AlN(10$\bar{1}$0) surface with one NH$_2$ bonded to each topmost Al atom and one H to each topmost N atom, reaction N-AlMeCl* + NH2 → N-AlMe(NH2)* + Cl (ligand's substitution by a radical; following N-H* + AlMe2Cl → N-AlMeCl* + CH4; the grafted Al is bonded to one N and one NH2 of the surface), 0.93 nm² surface cell by r2SCAN+rVV10 (remark: charges from the smooth valence density) => q$_{Bader}$(reacting Al) at the TS 2.38 e, q$_{Bader}$(reacting Cl) at the TS -0.56 e, q$_{Bader}$(reacting N) at the TS -1.21 e
OH-terminated amorphous SiO$_2$ (4.1 OH nm⁻²), reaction O-H* + O-Al(OMe)2* → (O)2Al(OMe)* + MeOH (later ligand exchange; following O-H* + Al(OMe)3 → O-Al(OMe)2* + MeOH; the grafted Al is bonded to one O and one OH of the surface), 1.45 nm² surface cell by r2SCAN+rVV10 (remark: one patch of a glass that a learned potential made; charges from the smooth valence density) => q$_{Bader}$(reacting Al) at the TS 2.48 e